Formula  Space group  Functional  Lowest zone-center optical phonon frequency (negative if imaginary) [cm⁻¹]
ordered Ti0.5Zr0.5O2  Cmmm  SevenNet-l3i5 (machine-learned potential)  -203.4